Calculated properties

[the study of adsorption in BEEF-vdW (on RPBE's structures)] Ta3Se4 (10-10) surface (P63/m, #176): spread of the adsorption energy of O over BEEF-vdW's ensemble = 0.21 eV, spread of the adsorption energy of OOH over BEEF-vdW's ensemble = 0.29 eV, spread of the adsorption energy of O less that of OOH over BEEF-vdW's ensemble = 0.14 eV
[the study of adsorption in BEEF-vdW (on RPBE's structures)] Ta2Cr2C3 (31-1) surface (C2/m, #12): spread of the adsorption energy of O over BEEF-vdW's ensemble = 0.35 eV